{"formula": "4H-SiC", "sg": "P63mc", "case": "substitutional Sc impurity at the Si site complexed with the H interstitial, 4H polytype, charge -2, on the Si site with 4 C at 1.88 to 1.89 Å", "xc": "DFT-r2SCAN", "remark": "such values missed their lab check; the frozen core may make Si's shifts 10 to 20% too large", "mean initial-state Si 2p binding energy shift of 3 atoms at 2.3 Å from the defect centre, relative to the pristine crystal [eV]": -0.89, "mean initial-state Si 2p binding energy shift of 2 atoms at 3.2 Å from the defect centre, relative to the pristine crystal [eV]": -0.88, "initial-state chemical shift of the silicon 2p binding energy for one atom 3.9 Å from the centre of the defect, referenced to the perfect lattice [eV]": -0.80}